Computed values

compound, case, functional, remark, trap level Et(0/-1) measured from EV of the WSe2 monolayer [eV]
interstitial H near the interface of amorphous HfO2 on monolayer WSe2, "5.3 Å into the amorphous HfO2 from interface 1, bonded to 1 O at charge +1, bonded to 3 Hf at charge -1", HISS, one site in one model; one charge is only metastable; the same calculation in HSE06 missed its lab check, -0.15